DFT results

a free-standing (111) film of 5 cation layers cut from polar orthorhombic (Pca21) Hf0.5Zr0.5O2, polar axis c, Hf and Zr in alternate planes, with 3 NH3 taken up on each face per 45 Å² cell by PBEsol on r²SCAN+rVV10 geometries (remark: not checked against measurements; sensitive to the arrangement of H) => vacuum level offset ΔE$_{vac}$ (positive polar face minus negative polar face) -1.20 eV
free-standing ZrO$_2$ slab (parent phase: polar orthorhombic Pca21, orientation: (011), cation layers: 8), c-axis polarization, per 38 Å² cell: 1 extra OH⁻ on the positive side, 1 extra H⁺ on the negative side by r²SCAN on r²SCAN+rVV10 geometries (remark: not checked against measurements; sensitive to the arrangement of H) => vacuum level offset ΔE$_{vac}$ (positive polar face minus negative polar face) 1.15 eV
free-standing HfO$_2$ slab (parent phase: polar orthorhombic Pca21, orientation: (011), cation layers: 8), polar axis: c, adsorbed NH$_3$: 3 per face, cell area: 37 Å² by PBEsol on r²SCAN+rVV10 geometries (remark: not checked against measurements; some molecules are loosely bound and turn easily; sensitive to the arrangement of H) => vacuum level offset ΔE$_{vac}$ (positive polar face minus negative polar face) -0.99 eV
wurtzite AlN (0001) slab model (space group P63mc, 6 cation layers, no substrate), 2×2 slab, positive and negative faces covered with NH$_2$⁻ and H⁺, respectively, at 2 per 33 Å² each by PBEsol on r²SCAN+rVV10 geometries (remark: not checked against measurements; unsure, as the film's gap is nearly or fully closed in r2SCAN+rVV10; sensitive to the arrangement of H) => vacuum level offset ΔE$_{vac}$ (positive polar face minus negative polar face) -3.26 eV